Task: estimate the r²SCAN+rVV10 result for bis(ethylbenzene)molybdenum adsorbed on TiN(111) covered by a complete O layer continuing the N sublattice, with H on one third of the O atoms (1.62 nm² surface unit cell).
Answer: shortest adsorbate–surface H–O distance (H of the adsorbate, O of the surface) 2.11 Å and total Bader charge of the adsorbed molecule 0.24 e

Task: estimate the r²SCAN+rVV10 result for H2 adsorbed on amorphous WO3 with 4.1 OH per nm² (a model of tungsten's native oxide), carrying the product of O-H* + Ru(cymene)(chd) → O-Ru(chd)(cymene·H)* (1.46 nm² surface unit cell) (remark: one patch of a glass that a learned potential made).
Answer: shortest adsorbate–surface H–O distance (H of the adsorbate, O of the surface) 2.66 Å and total Bader charge of the adsorbed molecule 0.00 e

Q: What does r²SCAN+rVV10 give for H2 adsorbed on a full inhibitor layer of butanoic acid (bound by nPrCOOH + OH* → C4H7O2* + H2O; 0.7 per nm²) on methylated amorphous SiO2 with 2.8 Si-CH3/nm² and 1.4 OH/nm² (model of SiOCH) (1.45 nm² surface unit cell) (remark: one patch of a glass that a learned potential made; the slab may have a lower form)?
A: The shortest adsorbate–surface H–O distance (H of the adsorbate, O of the surface) is 2.59 Å and the total Bader charge of the adsorbed molecule is 0.00 e.